Computed values

vdW-DF-cx run on Zn3Ni2Hf2 (No. 12) (remark: doubtful: it includes the strain energy of another functional's geometry) finished: formation enthalpy = -0.42 eV/atom
TPSS run on NiCoAs (No. 129) (remark: doubtful: it includes the strain energy of another functional's geometry) finished: formation enthalpy = -0.22 eV/atom